Calculations on Au substituting for Pt (11-fold site) in Pt2Ge (P31m) (1 in 18) with r2SCAN+rVV10 yield a substitution energy of 0.5 eV.
Calculations on Ta substituting for Hf in β-HfMo2O8 (C2/c) (on 1 of 4 sublattice sites) with PBEsol yield a substitution energy of 2.5 eV.
With WC, we obtain for Si substituting for Al (site 4 of 6) in ScAl3N4 (P3m1) (on 1 of 18 sublattice sites) (remark: doubtful: it includes the strain energy of another functional's geometry) a substitution energy of 1.8 eV.
Calculations on N substituting for S (site 1 of 4) in 6R-TaS2 (R3m) (on 1 of 16 sublattice sites) with rVV10 (remark: doubtful: the cells may differ in a second way, such as a distortion that only some of them made, so their differences needn't come from the stated change) yield a substitution energy of 0.5 eV.
Calculations on Lu substituting for Sc (next to 5 As and 1 Te) in Sc4As3Te (Cmmm) (on 1 of 16 sublattice sites) with r²SCAN yield a substitution energy of -0.2 eV.
With r²SCAN, we obtain for S substituting for Te (site 2 of 2) in La4GeTe3 (Cmmm) (on 1 of 12 sublattice sites) a substitution energy of -1.0 eV.
With HSE06, we obtain for Cl substituting for O (next to 1 Ru) in K2NiF4-type Sr2RuO4 (on 1 of 20 sublattice sites) a substitution energy of 0.8 eV.
With PBEsol, we obtain for Mg substituting for Ca (16-fold site) in Ca3Pt2Ga9 (C2/m) (on 1 of 6 sublattice sites) a substitution energy of 1.7 eV.
Calculations on Mn substituting for Ge in ilmenite-type ZnGeO3 (on 1 of 8 sublattice sites) with r2SCAN+rVV10 yield a substitution energy of -0.6 eV.
Calculations on Cu substituting for Ni in delta-Al3Ni2 (on 1 of 18 sublattice sites) with mBEEF (remark: doubtful: it includes the strain energy of another functional's geometry) yield a substitution energy of 0.9 eV.
With OFR2, we obtain for Cd substituting for Mg in Mg2C3 (C2/m) (on 1 of 24 sublattice sites) (remark: doubtful: it includes the strain energy of another functional's geometry) a substitution energy of 2.1 eV.
With LDA, we obtain for Ni substituting for Zn in Zn2Al7 (P-31m) (on 1 of 6 sublattice sites) (remark: doubtful: it includes the strain energy of another functional's geometry) a substitution energy of -0.9 eV.
With HSE06, we obtain for Co substituting for Cr (14-fold site) in V4MoCr3 (Pmmm) (1 in 12) a substitution energy of -1.3 eV.
Calculations on Ru substituting for Rh in RhBiSe (P2_13) (on 1 of 8 sublattice sites) with PBEsol (remark: doubtful) yield a substitution energy of 1.0 eV.
Calculations on P substituting for Se in Cd2Hg2S3Se (Pm) (on 1 of 4 sublattice sites) with PBEsol yield a substitution energy of 1.4 eV.
Calculations on S substituting for Te in Y2BiTe (R-3m) (on 1 of 7 sublattice sites) with HSE06 yield a substitution energy of -0.8 eV.
With r2SCAN+SOC, we obtain for Sc substituting for Zr in Hf3ZrBi2P2 (P3m1) (on 1 of 4 sublattice sites) (remark: doubtful: it includes the strain energy of another functional's geometry) a substitution energy of -0.2 eV.
Calculations on Au substituting for Ti in L12 TiPd3 (Pm-3m) (on 1 of 8 sublattice sites) with HSE06 (remark: doubtful) yield a substitution energy of 1.5 eV.
Calculations on Bi substituting for Sn (site 4 of 7) in MgSn7O8 (I4mm) (on 1 of 14 sublattice sites) with PBEsol+D3 (remark: doubtful: it includes the strain energy of another functional's geometry) yield a substitution energy of 1.0 eV.
With r²SCAN, we obtain for S substituting for C in alpha-Ti3C2Si (on 1 of 16 sublattice sites) a substitution energy of 0.4 eV.
With HSE06, we obtain for Ga substituting for Zn (5-fold site) in Ca3Cu3Zn8 (C2/m) (1 in 16) a substitution energy of -0.3 eV.
Calculations on Li substituting for Pd in Pd2AuAl (P4/mmm) (1 in 16) with r²SCAN yield a substitution energy of 0.3 eV.
With rev-vdW-DF2, we obtain for Bi substituting for Sn (site 2 of 2) in MgSn4Te5 (C2/m) (on 1 of 12 sublattice sites) (remark: doubtful: it includes the strain energy of another functional's geometry) a substitution energy of 0.7 eV.
With optB88-vdW, we obtain for Co substituting for Rh (5-fold site) in La2Rh3ZnSi4 (P-4m2) (1 in 12) (remark: doubtful: it includes the strain energy of another functional's geometry) a substitution energy of 0.6 eV.
Calculations on Mg substituting for Pt in MnP-type PtSi (on 1 of 16 sublattice sites) with PBEsol yield a substitution energy of 1.9 eV.
With HSE06, we obtain for Se substituting for S (next to 2 La and 4 Y) in La3Y5S8 (R-3m) (on 1 of 16 sublattice sites) a substitution energy of 0.4 eV.
With vdW-DF2, we obtain for Br substituting for Te (site 1 of 3) in WMoSeTe3 (Pmm2) (on 1 of 12 sublattice sites) a substitution energy of 0.3 eV.
Calculations on Sb substituting for P (next to 4 In) in InGaPAs (P-4m2) (on 1 of 8 sublattice sites) with MACE-MPA-0+D3(BJ) (machine-learned potential) yield a substitution energy of 0.6 eV.
Calculations on Al substituting for As in Ni7GaAs2 (I4/mmm) (1 in 10) with PBEsol yield a substitution energy of 0.4 eV.
Calculations on In substituting for Zn in Au2ZnAt4 (P-42m) (on 1 of 4 sublattice sites) with r²SCAN yield a substitution energy of 0.7 eV.
Calculations on Mn substituting for Si in Cu2ZnSiSe4 (Pmn21) (1 in 4) with HSE06 yield a substitution energy of 0.8 eV.
With SOGGA, we obtain for P substituting for As (site 4 of 7) in Ga4Al3As7 (Imm2) (on 1 of 14 sublattice sites) (remark: doubtful: it includes the strain energy of another functional's geometry) a substitution energy of -0.1 eV.